DFT results

MoW3S3Te5 (P1, triclinic), S-site Cl (site 3 of 3), 1/6 substitution
functional: hybrid DFT (HSE06)
theoretical widest gap in the density of states around E_F: 0.410 eV
theoretical electronic gap between occupied and empty levels: 0.000 eV

CuLaCaTe3 (Cmcm, orthorhombic), neutral antisite Cu on the Te sublattice (6-fold site), supercell size: 36 atoms
functional: hybrid DFT (HSE06)
theoretical widest gap in the density of states around E_F: 1.036 eV
theoretical electronic gap between occupied and empty levels: 0.000 eV

SnZnKCs (Ama2, orthorhombic)
functional: GW (G₀W₀@r2SCAN)
theoretical widest gap in the density of states around E_F: 1.121 eV
theoretical electronic gap between occupied and empty levels: 1.121 eV

MgCd3Zn2O6 (Cm)
functional: r2SCAN+D4
theoretical widest gap in the density of states around E_F: 0.779 eV
theoretical electronic gap between occupied and empty levels: 0.779 eV